compound & symmetry & method & lowest optical vibration at Γ [cm⁻¹] & highest vibration at Γ, with the longitudinal shift [cm⁻¹] \\
\hline
rhombohedral NaPaO₃ & R3c & r2SCAN+rVV10 & 116 & 791 \\